DFT results

We ran HSE06 ΔSCF on r2SCAN geometries on a Ga atom (neighbours O at 1.86, 1.89, 1.98 and 2.07 Å; H at 1.65 Å; nearest metal Zn at 3.01 Å; 1.65 Å from the defect) at an O vacancy with one H 3.3 Å away (charge -1; as H on metal; the missing O was bonded to 2 Ga and 1 Zn; the metals nearest to the vacant site are In at 1.5 Å, Ga at 1.8 Å, Zn at 2.1 Å, In at 3.2 Å and Ga at 3.3 Å) in a-InGaZnO (In:Ga:Zn = 1:2:1) (remark: not checked against measurements; a learned potential made the glass; metals trap two of the electrons, and in HSE06 such forms are almost never as stable as charge +1; without the cell's charged background, about 0.2 eV higher per unit of positive charge) and found that its Ga 2p chemical shift in binding energy, referenced to the average of all Ga sites in the defect-free film is -0.22 eV.
We ran transition-state theory on RPBE with PBEsol's prefactor on a single Co adatom on Cu(100) with W in a quarter of its top layer (remark: not checked against measurements; the adatom is metastable, as it's lower once it enters or rearranges the surface; the adatom is partly embedded, or the surface buckles under it; the added element's arrangement is assumed) and found that its k_hop per path along the easiest direction (T = 25 °C) is 29000 s⁻¹, its k_hop per path along the easiest direction (T = 100 °C) is 1.2e+06 s⁻¹, its k_hop per path along the easiest direction (T = 250 °C) is 9.2e+07 s⁻¹ and its k_hop per path along the easiest direction (T = 400 °C) is 1e+09 s⁻¹.
When indium diffusing by the vacancy mechanism in Ni2Al3 in #164 (In substituting for Ni together with an Ni vacancy as the initial state, whose lowest-energy solute-vacancy complex places In on an Al site) is calculated with r²SCAN (remark: this method missed its lab check; an upper bound), the Q at fixed vacancy concentration is 1.75 eV.
When osmium replacing titanium (OsTi) in tetragonal strontium titanium oxide (charge +1, spin 3/2, about C1 symmetry, nucleus: O with 2 Ti at 1.88 to 2.03 Å and 2 Sr at 2.68 to 2.70 Å, 4.27 Å from the atom with the most spin, mean of 2 alike) is calculated with r2SCAN on HSE06 geometries (remark: some of the distortion may be the host's own; in a test radical the isotropic part was over 25% off the all-electron value), the isotropic part of the ¹⁷O hyperfine tensor is -0.46 MHz and the ¹⁷O anisotropic HFCC A_aniso (A∥ = A_iso + 2A_aniso) is -0.45 MHz.
We ran HSE06-D3(BJ) on r2SCAN+rVV10 geometries on atomic sulfur (one atom) on freestanding 1L 1H-WSe2 with one vacancy in the top Se sublayer (incident from below, resting where it lands) and found that its computed E_LUMO − E_HOMO at Γ (80 sheet atoms per periodic cell) is 1.66 eV.
We ran r2SCAN+rVV10 on the reaction Hf(NH3)* + 4 F* → Hf vacancy + HfF4(NH3)(g) at a top Hf atom (originally bonded to 6 F) on amorphous-state HfOF2 (surface unit cell of 1.39 nm²) (remark: not checked against measurements; a state may be metastable; one site of one small amorphous model) and found that its energy change on desorption of the etch product is 3.26 eV.
When W diffusion along the Σ17 (530)[001] symmetric tilt grain boundary in bcc Mo is calculated with GGA-PBEsol (remark: the same calculation in r2SCAN missed its lab check), the energy penalty for substitutional occupancy by W relative to its most stable state there is 0.00 eV, the energy of substitutional W paired with an Mo-site vacancy, relative to the lowest-energy W state there is 1.44 eV and the energy of interstitial or interstitialcy W above the most favourable W configuration there is 1.56 eV.
When an O vacancy in the near-interface region of Al-doped HfO2/SiO2 on Si(001) (2.3 Å into the amorphous SiO2 from interface 2, the first interface of SiO2 with HfO2, total charge 0, reaction: Si-Si + H2 → Si-H + H-Si) is calculated with HISS + transition-state theory with a kT/h prefactor (remark: one path at one site in one model; an end point may not be fully relaxed; not checked against measurements), the log10 of the ZPE-corrected reverse rate constant in s⁻¹ at 125 °C is -24.3 and the log10 of the ZPE-corrected reverse rate constant in s⁻¹ at 400 °C is -8.9.
We ran r²SCAN on a regular Si-O bond near the Si4O5N2/Si(001) interface (1.4 Å into the amorphous Si4O5N2 from interface 1, total charge 0, reaction: among the atoms of Si-O + H2O, a step that breaks O-H and forms Si-O and O-H) (remark: one path at one site in one model; a more direct path may be much lower; not checked against measurements) and found that its relative energy of the transition state (zero: separated neutral site and H2O gas molecule) is 1.58 eV.
When the reaction Ga-O + H2S → Ga-SH + H-O of one molecule with one Ga-O bond in Ga2O3 with an amorphous structure (representative scissile bond of 2.01 Å, attacked Ga center 6-fold coordinated by O, departing O 3-fold by Ga, angled 107° and 131° from that bond) is calculated with rev-vdW-DF2 on r2SCAN+rVV10 geometries (remark: the same calculation in r2SCAN+rVV10 missed its lab check on reaction energies; a learned potential made the glass; other bonds change too; the search is unsure in glasses with a metal), the reaction energy relative to the gas-phase molecule and the pristine glass (negative = exothermic) is 1.51 eV.
We ran ωB97M-V//r2SCAN+rVV10 on the ligand transfer F* + SiI4 → I* + SiFI3, which hands I to a top Li atom (originally bonded to 5 F) on LiF(100) facet (surface unit cell of 1.18 nm²) (remark: not checked against measurements) and found that its adsorption energy E_ads prior to reaction, with negative values for exothermic adsorption is -0.52 eV, its E(adsorbed products) − E(separated reactants) is 0.23 eV and its ΔE_rxn (separated reactants → separated products, lowest-energy surface configuration found) is -0.16 eV.
When nickel replacing hafnium (NiHf) in zircon-type hafnium orthosilicate is calculated with DD-RSH-CAM (remark: this method missed its lab check on levels), the ZPL position for electron capture by a center of charge -1 is 6.59 eV, the Franck–Condon shift for electron capture at charge -1 is 1.61 eV, the mean energy of the phonons coupled to electron capture by a center of charge -1 is 75 meV, the Huang–Rhys factor S (lower bound, electron capture, q = -1) is 21.4, the classical barrier for nonradiative electron capture in the -1 charge state is 3.86 eV and the peak photon energy emitted if electron capture by the -1 charge state is radiative is 4.99 eV.
When surfaceward diffusion of O at C49-TiSi2(021) (Si termination) (axes a < c < b, 1.2 O atoms/nm², from its most stable site up to 2.37 Å deep to that on the surface) is calculated with rev-vdW-DF2 + harmonic transition-state theory (remark: not checked against measurements; the real surface would probably be partly covered by its own adatoms; metastable, as a structure with a displaced host atom lies lower; the saddle leads to a state with a displaced host atom), the base-10 logarithm of the rate constant in s⁻¹ at 200 °C is 8.0, the base-10 logarithm of the rate constant in s⁻¹ at 300 °C is 8.8 and the base-10 logarithm of the rate constant in s⁻¹ at 400 °C is 9.4.
When the reaction H2(g) + Cl* → H* + HCl(g) (exchange with a surface group; the molecule's H atom bonds to the surface group's Cl atom, and the rest of the molecule stays on the surface) at a surface In atom on otherwise clean InP(111)A with the 2×2 reconstruction (H adsorbed on a neighbouring P atom, 1.80 nm² slab cell) is calculated with rev-vdW-DF2//r2SCAN+rVV10 (remark: not checked against measurements; the products lie above the transition state; the saddle covers only part of the step), the forward barrier from the beginning of the reaction path is 0.33 eV, the TS energy vs. separated reactants is 0.26 eV and the max(Ej − Ei) over all states i and later states j of the reaction path, including the desorbed state is 1.35 eV.
We ran r²SCAN on interstitial tin (Sn_i) diffusion in zinc-blende gallium(III) phosphide (path: the lowest for long-range travel, charge +2) (remark: not checked against measurements) and found that its migration barrier is 1.29 eV.
When a surface Cl atom (bonded to Si of the adsorbate; 1.7 Å above the adsorbate-free surface's top heavy atom) beside reacted SiH2 (turned into ClH2Si (with Cl from the slab, on Si)) on Cl–Si(100)(2×1) with one Si–Cl bond per dimer atom (surface concentration Γ = 0.85 nm⁻²) is calculated with PBEsol ΔSCF on r2SCAN+rVV10 geometries (remark: its lab check passed, but had no case like this; other products may be lower), the binding energy Eb of the chlorine 2p3/2 level with respect to the vacuum level of the surface without adsorbates (calibrated to one measured line) is 204.75 eV.